First-principles data

When millerite (nickel monosulfide) is calculated with DFT-r2SCAN, the root-mean-square Fermi velocity is 3.52 10⁵ m/s and the ratio of the middle to the lowest plasma frequency is 1.0.

We ran DFT-r2SCAN on rhombohedral HfNaS2 [R-3m] and found that its ratio of the second-greatest to the greatest of the three principal plasma energies is 1, its mean ε2 of the transitions between bands from 800 to 2500 nm is 0.2, its mean absorption of a small sphere in water from 700 to 1350 nm is 27.6 μm² per μm³ and its mean absorption of a small sphere in water from 400 to 700 nm is 4.4 μm² per μm³.

We ran DFT-r2SCAN on chalcopyrite ZGP [I-42d] and found that its electronic permittivity is 10.52. In experiments on ZnGeP2 (I-42d), the electronic permittivity is 10.07 (chalcopyrite).

When monoclinic Al4CO4 (aluminum tetraoxycarbide) [Cm] is calculated with DFT-HSE06, the calculated least direct gap is 4.97 eV.